First-principles data

Within GGA-PBE, N_{O} (site 3 of 3) in ordered Ge0.25Sn0.75O2 (space group Immm, No. 71) (on 1 of 16 sublattice sites) is found to have a substitutional energy of 4.3 eV.
Within GGA-PBE, Zr_{Ta} in TiTaC2 (space group R-3m, No. 166) (on 1 of 8 sublattice sites) (remark: doubtful: it includes the strain energy of another functional's geometry) is found to have a substitutional energy of -0.4 eV.
Within revTPSS, Ga_{Ge} in ordered Ge0.2Si0.8 (space group C2/m, No. 12) (on 1 of 6 sublattice sites) (remark: doubtful: it includes the strain energy of another functional's geometry) is found to have a substitutional energy of 0.5 eV.
P_{O} (site 3 of 4) in caesium hydrogen sulphate (space group P21/c, No. 14) (on 1 of 16 sublattice sites) was studied in SevenNet-0 (machine-learned potential), where its substitutional energy equals 4.5 eV.
Sb_{Te} in trigonal tellurium (space group P3221, No. 154) (on 1 of 27 sublattice sites) was studied in GGA-PBE (remark: doubtful), where its substitutional energy equals 0.1 eV.
S_{C} (next to 6 Hf) in Hf2Ta3C5 (space group C2/m, No. 12) (on 1 of 15 sublattice sites) was studied in PW91 (remark: doubtful: it includes the strain energy of another functional's geometry), where its substitutional energy equals 0.2 eV.
Au_{Co} in NbCo2 (space group Fd-3m, No. 227) (on 1 of 16 sublattice sites) was studied in PET-OMat-S (machine-learned potential), where its substitutional energy equals 0.8 eV.
Ti_{W} in ordered W0.5Mo0.5N (space group P63/mmc, No. 194) (on 1 of 8 sublattice sites) was studied in PET-MAD-S 1.6 (machine-learned potential), where its substitutional energy equals -3.7 eV.
Within r2SCAN meta-GGA, O_{C} in ordered Hf0.5Ti0.5C (space group R-3m, No. 166) (on 1 of 14 sublattice sites) is found to have a substitutional energy of -4.5 eV.
Au_{Pd} in Pd2Al3 (space group C2/m, No. 12) ((11-20)-oriented, in-plane biaxial strain of -1.5%, 1 of 12 sites doped) was studied in PET-MAD-S 1.6 (machine-learned potential), where its substitutional energy equals 0.9 eV.
Within GGA-PBE, Mg_{Na} (site 2 of 2) in Na2Cd3S4 (space group P-43m, No. 215) (on 1 of 8 sublattice sites) (remark: doubtful: it includes the strain energy of another functional's geometry) is found to have a substitutional energy of 0.4 eV.
Sb substituting for Te (site 2 of 4) in PbSn4SeTe4 (space group Fmm2) (1 in 12) was studied in SevenNet-0 (machine-learned potential) (remark: doubtful), where its substitutional energy equals 0.8 eV.
Within r2SCAN meta-GGA, Sb_{Zn} (site 2 of 2) in CdHgZn2S4 (space group P3m1, No. 156) (on 1 of 8 sublattice sites) is found to have a substitutional energy of 3.5 eV.
Within r2SCAN meta-GGA, Hf_{Mg} in C15 MgZn2 (space group Fd-3m, No. 227) (on 1 of 8 sublattice sites) is found to have a substitutional energy of -0.3 eV.
Hg_{Al} (site 1 of 2) in InGaAlP3 (space group P3m1, No. 156) (on 1 of 6 sublattice sites) was studied in DFT-LDA, where its substitutional energy equals 2.1 eV.
Se_{N} in trigermanium tetranitride (space group I-43d, No. 220) (on 1 of 16 sublattice sites) was studied in GGA-PBE (remark: doubtful), where its substitutional energy equals 3.2 eV.